MgSiPSb [Cc] / rMS-RPBEl (remark: doubtful) / hole conductivity effective mass (directional harmonic mean) 0.441 m0
NbIr₂ [I4/mmm] / vdW-DF / formation energy -0.25 eV atom⁻¹
MgLuNO [Pmma] / r²SCAN+D3(BJ)-ATM / formation energy -2.38 eV atom⁻¹
Y2NiZn [Amm2] / HISS / V/N 22.2 A^3/atom